## dehydrated amorphous SiO2 with strained, exposed Si sites and 1.4 free OH/nm², C atom (bonded to 2 H, C and S) of intact adsorbed HexSH, surface coverage 0.69 nm⁻²
r2SCAN ΔSCF on r2SCAN+rVV10 geometries results
remark: its lab check passed, but had no case like this; one small patch, and a learned potential made the glass; the surface is metastable, as it has a lower form
core-level C 1s binding energy (from the vacuum level of the adsorbate-free surface, calibrated to one measured line): 292.14 eV